LaNdZr2O7 (lanthanum neodymium zirconium oxide) in Imma
functional: DFT (r2SCAN)
density: 6.16 g/cm3

Ca7Zr8Ge(BO3)16 in R3
functional: DFT (r2SCAN)
density: 3.70 g/cm3
decomposition energy (negative if stable): 32 meV/atom
cohesive energy of the solid: 6.83 eV per atom

CoNi7Si8 (cobalt nickel silicide) in P-1
functional: DFT (PBEsol)
density: 6.13 g/cm3
decomposition energy (negative if stable): 5 meV/atom
Fermi-level density of states: 0.24 per eV per atom

DyAl3 in Pm-3m
functional: DFT (r2SCAN)
density: 5.33 g/cm3
decomposition energy (negative if stable): 16 meV/atom
Fermi-level density of states: 0.27 per eV per atom
measured: DyAl3 (phase not stated): density = 5.267 g/cm³ (X-ray density)

TaWTe4 (tantalum tungsten telluride) in Pmn21
functional: r²SCAN+D4
density: 9.21 g/cm3
decomposition energy (negative if stable): 11 meV/atom
Fermi-level density of states: 0.38 per eV per atom

anti-Ruddlesden-Popper Sr4Sb2O in I4/mmm
functional: r²SCAN+rVV10
density: 4.78 g/cm3
decomposition energy (negative if stable): -77 meV/atom
cohesive energy of the solid: 4.15 eV per atom

Ag2S (silver sulfide) in P212121
functional: DFT (r2SCAN)
density: 7.50 g/cm3
decomposition energy (negative if stable): 21 meV/atom
cohesive energy of the solid: 3.00 eV per atom
Fermi-level density of states: 0.02 per eV per atom
measured: Ag2S (P21/c): cohesive energy = 3.03 eV per atom (heats of formation); Ag2S (α, monoclinic, P21/c): density = 7.3 g/cm³

V2IrB2 in Pnnm
functional: DFT (r2SCAN)
density: 10.36 g/cm3
decomposition energy (negative if stable): 48 meV/atom
cohesive energy of the solid: 6.50 eV per atom
Fermi-level density of states: 0.50 per eV per atom

NaRh6B4 (sodium rhodium boride) in P6/mmm
functional: DFT (r2SCAN)
density: 7.52 g/cm3
decomposition energy (negative if stable): 166 meV/atom
cohesive energy of the solid: 5.54 eV per atom
Fermi-level density of states: 0.61 per eV per atom

Ag3PSe4 in Pmn21
functional: r²SCAN+rVV10
density: 5.86 g/cm3
decomposition energy (negative if stable): 15 meV/atom
cohesive energy of the solid: 3.12 eV per atom

Hf2Ta3Si4 in P41212
functional: DFT (r2SCAN)
density: 11.50 g/cm3
decomposition energy (negative if stable): -60 meV/atom
cohesive energy of the solid: 6.94 eV per atom
Fermi-level density of states: 0.36 per eV per atom

La3ZrO in Pm-3m
functional: DFT (PBEsol)
density: 6.95 g/cm3
decomposition energy (negative if stable): 91 meV/atom
Fermi-level density of states: 1.02 per eV per atom

LiMg6RhBe8Si16P32 in P1, no spin
functional: DFT (r2SCAN)
density: 2.48 g/cm3
cohesive energy of the solid: 4.01 eV per atom

Zn5Al2S8 (zinc aluminum sulfide) in C2
functional: DFT (r2SCAN)
density: 3.50 g/cm3
decomposition energy (negative if stable): 22 meV/atom
cohesive energy of the solid: 3.61 eV per atom

Sc5Cu2Sb (scandium copper antimonide) in I4/mcm
functional: DFT (PBEsol)
density: 4.96 g/cm3
decomposition energy (negative if stable): 12 meV/atom
Fermi-level density of states: 1.11 per eV per atom

Al72O71N24S in Cm
functional: DFT (r2SCAN)
density: 3.73 g/cm3
decomposition energy (negative if stable): 73 meV/atom
cohesive energy of the solid: 6.18 eV per atom

YBiFe6(BO3)8 in P2
functional: r²SCAN+U
density: 4.55 g/cm3
decomposition energy (negative if stable): 15 meV/atom

CaGe2 in P63mc
functional: DFT (r2SCAN)
density: 4.37 g/cm3
decomposition energy (negative if stable): -43 meV/atom
cohesive energy of the solid: 3.84 eV per atom
Fermi-level density of states: 0.09 per eV per atom

intermetallic CaRhBi in Pnma, no spin
functional: DFT (r2SCAN)
density: 8.44 g/cm3
cohesive energy of the solid: 3.91 eV per atom
Fermi-level density of states: 0.518 per eV per atom

LuWO4 (lutetium tungsten oxide) in P2/c
functional: DFT (r2SCAN)
density: 9.96 g/cm3
decomposition energy (negative if stable): 72 meV/atom
cohesive energy of the solid: 6.86 eV per atom

Bi2TeBr in R-3m
functional: r²SCAN+rVV10
density: 7.26 g/cm3
decomposition energy (negative if stable): 22 meV/atom
cohesive energy of the solid: 2.66 eV per atom
Fermi-level density of states: 0.03 per eV per atom

La3MgN (lanthanum magnesium nitride) in Pm-3m
functional: DFT (r2SCAN)
density: 5.43 g/cm3
decomposition energy (negative if stable): -35 meV/atom
cohesive energy of the solid: 4.37 eV per atom
Fermi-level density of states: 0.86 per eV per atom

BaPt5Ge12 (barium platinum germanide) in C2/m
functional: DFT (r2SCAN)
density: 9.60 g/cm3
decomposition energy (negative if stable): 21 meV/atom
cohesive energy of the solid: 4.67 eV per atom
Fermi-level density of states: 0.26 per eV per atom

La3Sn4 in Cmcm
functional: DFT (r2SCAN)
density: 6.75 g/cm3
decomposition energy (negative if stable): -1 meV/atom
cohesive energy of the solid: 4.41 eV per atom
Fermi-level density of states: 0.40 per eV per atom

intermetallic Cr4Ni15Ga in P4/mmm
functional: DFT (r2SCAN)
density: 8.75 g/cm3
decomposition energy (negative if stable): 17 meV/atom
cohesive energy of the solid: 4.37 eV per atom
Fermi-level density of states: 1.01 per eV per atom

Ni2O3 (nickel oxide) in R-3c
functional: DFT (r2SCAN)
density: 6.17 g/cm3
cohesive energy of the solid: 4.63 eV per atom
Fermi-level density of states: 0.32 per eV per atom
measured: Ni2O3 (phase not stated): density = 4.83 g/cm³

In3GaO6 in Ia-3
functional: DFT (r2SCAN)
density: 6.90 g/cm3
decomposition energy (negative if stable): 37 meV/atom
cohesive energy of the solid: 4.56 eV per atom

SrGeO3 in P-1
functional: DFT (r2SCAN)
density: 4.59 g/cm3
decomposition energy (negative if stable): -40 meV/atom
cohesive energy of the solid: 5.36 eV per atom
measured: density = 4.47 g/cm³ (triclinic, direct density measurement)

intermetallic ScRh3 in Pm-3m
functional: r²SCAN+rVV10
density: 10.04 g/cm3
decomposition energy (negative if stable): -43 meV/atom
cohesive energy of the solid: 6.06 eV per atom
Fermi-level density of states: 0.86 per eV per atom

TaV2C in P63/mmc
functional: DFT (r2SCAN)
density: 9.62 g/cm3
decomposition energy (negative if stable): 174 meV/atom
cohesive energy of the solid: 6.55 eV per atom
Fermi-level density of states: 1.04 per eV per atom

Ba7PbW8O32 (barium lead tungsten oxide) in I-4
functional: B3LYP
density: 6.29 g/cm3
decomposition energy (negative if stable): 2 meV/atom

rammelsbergite (NiAs2)
functional: DFT (r2SCAN)
density: 7.10 g/cm3
decomposition energy (negative if stable): -55 meV/atom
cohesive energy of the solid: 3.74 eV per atom
Fermi-level density of states: 0.39 per eV per atom
measured: density = 7.1 g/cm³ (rammelsbergite)